Calculations on a two-dimensional (2D) nanosheet of WSeTe with DFT-r2SCAN (remark: doubtful) yield a conduction band minimum below the vacuum level of 3.86 eV.
With DFT-PBEsol, we obtain for orthorhombic palladium monosilicide a N(E) within ~0.4 eV of EF of 0.285 states/eV per atom.